DFT results

## AgWO3 (Pm-3m)
PET-OMat-S (machine-learned potential) results
remark: without LO-TO splitting
top zone-centre optical mode: 605 cm-1

## AlNbO4 (P-4m2), on the lattice of ScNbO4
LAK results
calculated minimum direct energy gap: 2.092 eV